{"formula": "ordered PbS₀.₇₅Se₀.₂₅", "sg": "R3̄m", "case": "neutral antisite Se on the S sublattice (Se(S)) (site 2 of 2), 32-atom supercell, referenced to the pure elements", "xc": "MACE-MPA-0 (machine-learned potential)", "formation energy [eV]": -0.1}
{"formula": "(100)-oriented ordered GaP₀.₈Sb₀.₂ surface", "sg": "I4̄", "case": "4.4 Å thin film", "xc": "r2SCAN", "surface energy [J/m2]": 1.3}
{"formula": "ordered Ta₀.₁₂₅Nb₀.₈₇₅P", "sg": "Cmm2", "case": "O substituting for P (O(P)) (site 3 of 5), 6.25% O doping", "xc": "HSE06", "density of states within about 0.4 eV of the Fermi level [states/eV per atom]": 0.222}
{"formula": "(0001)-oriented Au₃V surface", "sg": "P6₃/mmc", "case": "9.2 Å thin film", "xc": "PBEsol", "remark": "not the ground state", "surface energy [J/m2]": 1.3}